When the reaction Ru(EtCp)2 → C14H17Ru* + H* (by C-H scission; Ru(EtCp)2 = bis(ethylcyclopentadienyl)ruthenium) at a full inhibitor layer of trimethoxy(propyl)silane (bound by Si(nPr)(OMe)3 → SiC6H15O3* + ½ H2; 1.9 per nm²) on clean (0001) facet of Ru (in-plane cell area 1.57 nm², pressure of the gas 10 Pa) is calculated with transition-state theory on optB88-vdW//r2SCAN+rVV10 (remark: not checked against measurements; an unconfirmed saddle; with estimated vibrations), the Arrhenius activation energy of the reaction from the adsorbed state (250 °C) is 1.97 eV, the log10 of the rate constant of the reaction from the adsorbed state in s⁻¹ (250 °C) is -6.2, the log10 of the reverse rate constant in s⁻¹ (250 °C) is 1.9 and the log10 of the reaction probability per collision (250 °C) is -15.1. When an In atom (neighbours O at 2.12, 2.14, 2.22, 2.24, 2.31 and 2.44 Å; nearest metal In at 3.10 Å; 4.93 Å from the defect) at an O vacancy (charge +1; the missing O was bonded to 1 In and 2 Ga; nearest metals Ga at 1.7 Å, Ga at 1.7 Å, In at 2.6 Å, In at 3.6 Å and In at 3.9 Å) in amorphous oxide of In and Ga in the atomic ratio 1:1 is calculated with HSE06 on r2SCAN geometries (remark: a learned potential made the glass; this form is never the stable one in HSE06), the net s spin on the atom (in its PAW sphere) is 0.005 electrons, the net p spin on the atom (in its PAW sphere) is 0.002 electrons and the net d spin on the atom (in its PAW sphere) is 0.001 electrons.